Calculated properties

Si(100)-(2×1) with every dimer capped by one OH and one H, the OH groups aligned on one side of the row, O atom (in C5H2F6O2; bonded to C, and to Si of the surface; accepting an H bond from O) of reacted hexafluoroacetylacetone (enol) (inserted into a surface Si-Si bond), coverage 0.85 per nm² by r2SCAN ΔSCF on r2SCAN+rVV10 geometries (remark: its lab check passed, but had no case like this; other products may be lower) => O 1s binding energy (referenced to the vacuum level of the adsorbate-free surface, calibrated to one measured line) 536.79 eV